Crystal, Symmetry, Functional, Mean electron mass [electron masses]
CaY2F8, Fmm2, DFT-r2SCAN, 0.65